DFT results

1. SrAgCu, (11-20) film, approx. thickness 11 Å, Pd instead of the outermost Ag: HISS (remark: doubtful) DOS near E_F (about ±0.2 eV) 0.295 states/eV per atom
2. Pd4Ni2Ge2Si (space group Amm2, orthorhombic), Ir on the Pd site (site 1 of 3), 1 in every 16 substituted: DFT-HSE06 DOS near E_F (about ±0.4 eV) 0.222 states/eV per atom
3. Hf5TiN6 (space group P2/m, monoclinic), neutral Hf monovacancy (site 3 of 3), 24-atom simulation cell: DFT-PBEsol DOS near E_F (about ±0.4 eV) 0.292 states/eV per atom
4. La6Cu3Zn10In2Ga9 (space group P1), middle pair: DFT (LDA) (remark: doubtful: the average over energy may be far from the value at the Fermi level itself, and can even change the other way) DOS near E_F (about ±0.4 eV) 0.379 states/eV per atom
5. NbRh2Zn (space group I4/mmm), (100) surface, 4.0 Å film: MVS work function φ 4.6 eV
6. alpha-NbPd3, Re on the Pd site (site 1 of 2), 1 in every 27 substituted: DFT-HSE06 substitutional energy 1.5 eV
7. MnCu2Zn6 (space group C2/m, monoclinic): DFT-r2SCAN (remark: not the ground state) lowest optical phonon frequency at Γ (imaginary shown as negative) 109.2 cm^-1
8. SrAgZn2In (space group C2, monoclinic), Li on the Ag site, 1 in every 5 substituted: DFT-HSE06 substitutional energy 0.2 eV
9. TiNb10 (space group C2/m, monoclinic): MS-PBEl calculated band gap 0.0 eV
10. BaPdSi3 (space group I4mm, tetragonal), Bi on the Si site (5-fold site), 1 in every 15 substituted: r²SCAN+SOC (remark: doubtful: it includes the strain energy of another functional's geometry) substitutional energy 0.3 eV
11. CdZn3S3Te (space group R3m), neutral Cd-on-Zn antisite, 32-atom cell, from the pure elements: DFT-PBEsol formation energy 0.3 eV
12. (110) MgLa2Al surface (space group Fm-3m, cubic), 13.5 Å slab: DFT-PBEsol DOS near E_F (about ±0.2 eV) 1.003 states/eV per atom
13. MgCd3STe3 (space group R3m), neutral Cd vacancy (next to 1 S and 3 Te), 32-atom cell, from the pure elements: r²SCAN+D3(BJ) formation energy 3.1 eV
14. (111) Sc6Al2O surface (space group Fm-3m, cubic), 15.2 Å slab: DFT-HSE06 work function φ 3.9 eV
15. (100) BaAg2SiSe2Te2 surface (space group C2, monoclinic), 11.0 Å slab: HISS (remark: doubtful: the cells may differ in a second way, such as a distortion that only some of them made, so their differences needn't come from the stated change) calculated band gap 2.3 eV
16. L21 NbRu2Al, Fe on the Al site, 1 in every 8 substituted: PET-OMat-S (machine-learned potential) substitutional energy 2.3 eV
17. KScSeTe (space group R3m): AM05 m_e* 0.67 m₀
18. InGa7P8 (space group I-4m2), Se substituting for P (next to 4 Ga), 1 in 16: DFT-r2SCAN unit-cell parameter a 7.860 Å, length of lattice vector c 10.99 Å, average bond length at the dopant site (4 nearest neighbors) 2.559 Å, relative variation of the volume per atom 1.452 %
19. half-Heusler TaCoSn: DFT-HSE06 calculated band gap 1.5 eV
20. AgMnInTe3 (space group P1), I substituting for Te (next to 1 Ag, 1 In and 2 Mn), 1 in 18: M06-SX (remark: doubtful: the moment doesn't fit the electron count, so bands are partly filled on this k-mesh) calculated widest DOS gap near the Fermi level E_F 0.898 eV, calculated ε(lowest unoccupied) − ε(highest occupied) 0.000 eV, net magnetic moment of the simulation cell (spin only) 0.500 μ_B, highest spin moment of any atom 4.537 μ_B
21. MoB (space group C2/c): r²SCAN-L DOS near E_F (about ±0.4 eV) 0.437 states/eV per atom
22. SnW2MoS8 (space group Pmm2, orthorhombic), I on the S site (next to 1 Mo and 2 W), 1 in every 16 substituted: HSE06+D3(BJ) DOS near E_F (about ±0.4 eV) 0.146 states/eV per atom
23. (001) NbCo surface (space group Pnma, orthorhombic), 10.0 Å slab: HISS DOS near E_F (about ±0.2 eV) 0.497 states/eV per atom
24. Ga3AlTeSe3 (space group P3m1), Br substituting for Te (next to 3 Al), 1 in 6: DFT (LDA) (remark: doubtful) net magnetic moment of the simulation cell (spin only) 0.497 μ_B, highest spin moment of any atom 0.020 μ_B